Simulation summary

With GGA-PBEsol, we obtain for Ba<sub>2</sub>Ni<sub>2</sub>O<sub>5</sub> (space group No. 141) a formation energy of -1.72 eV/atom.
Calculations on CsRbO (space group No. 216) (compare: mixture) with LDA against the same mixture yield an energy in LDA above the mixture of its competing phases of 39 meV per atom.